First-principles data

MACE-MPA-0 (machine-learned potential) predicts that CaPb2WO6 (space group C2/m) has a B_0 of 107 GPa. PET-OMAD-S (machine-learned potential) gives Sc2SnN3 (scandium tin nitride) (space group Immm, No. 71) a B_0 of 164 GPa. PET-OMAD-S (machine-learned potential) gives SrAlSn3 (space group I4mm) (remark: doubtful: this method may have relaxed the cell to another structure than the given one) a B_0 of 45 GPa. PET-OMat-S (machine-learned potential) predicts that C2 P1 Sb1 Sc4 (space group P-6m2, No. 187) has a B_0 of 101 GPa.